[DFT-LDA] NiPtSi₂(010) surface (Pmc2₁), 17.6 Å film: calculated E_gap = 0.00 eV
[DFT (PBEsol)] CuTa(101̄0) surface (R3̄m), 4.0 Å film: density of states within about 0.2 eV of the Fermi energy = 0.899 states/eV per atom
[revPBE] barium titanate (BaTiO₃) (Amm2), neutral V_{O} defect (next to 1 Ti), 30-atom cell, from the pure elements (remark: doubtful: it includes the strain energy of another functional's geometry): ΔEf = 5.28 eV
[rVV10] SnPbSe₂Te (R3m), Sb_{Te} defect, 1 in 7: cell parameter a = 4.202 Å, length of lattice vector c = 29.71 Å, average nearest-neighbor distance at the 3-coordinate dopant site = 2.994 Å, relative variation of the volume per atom = -0.035 %